DFT results

crystal, functional, remark, E_segr vs the same defect in bulk MoSi2 (<0 = bound) [eV]
diffusion of the pair of substitutional Co and a vacancy on Si sites along the (114)[1-10] symmetric tilt grain boundary in C11b MoSi2, PBEsol, "not checked against measurements; may be too low, as the bulk's cell is small", -5.54